First-principles data

bare Rh(111) surface, surface Rh atom (bonded to 9 Rh, and to Cl and W of the adsorbate; 0.1 Å above the adsorbate-free surface's top heavy atom; one of 2 alike) beside the adsorbed product of the step WCl4* → WCl3* + Cl* (earlier: WCl5 dissociates at its bond to Cl), 1.01 nm⁻² coverage by r2SCAN on r2SCAN+rVV10 geometries (remark: the product may have lower forms) -> ground-state QTAIM charge of Rh 0.01 e, net Bader charge of the core-ionized rhodium atom, core-hole charge included -0.10 e, max–min spread in initial-state Rh 3d5/2 chemical shifts among like atoms 0.17 eV
Ti3SiC2 (P63/mmc), Rh migration by the interstitial mechanism by r²SCAN -> Q_Bader(Rh), lowest-energy state -1.54 e, Rh magnetic moment in the lowest-energy configuration 0 Bohr magnetons, defect relaxation volume in the ground state 12.6 Å3, minimum Rh-Si distance in the ground state 2.28 Å, minimum Rh-Ti distance in the ground state 2.49 Å
interstitially incorporated Rh in amorphous Al₃O₃N, charge 0 e, most stable site in each amorphous cell, cell-averaged by r²SCAN (remark: a learned potential made the glass) -> QB(Rh) -0.29 e, total magnetization 1 Bohr magnetons